{"compound": "LuBi2AuO4", "space_group": "P4/mmm", "method": "r²SCAN", "static dielectric constant ε_0 in the Fröhlich polaron model": 32.7}
{"compound": "ordered Hg0.25Zn0.75Se", "space_group": "P-43m", "method": "r²SCAN", "static dielectric constant ε_0 in the Fröhlich polaron model": 12.2}
{"compound": "CaAl2C2", "space_group": "P-3m1", "method": "r²SCAN", "static dielectric constant ε_0 in the Fröhlich polaron model": 17.6}
{"compound": "Ga4SnTeSe3", "space_group": "Pnma", "method": "r2SCAN+rVV10", "static dielectric constant ε_0 in the Fröhlich polaron model": 11.6}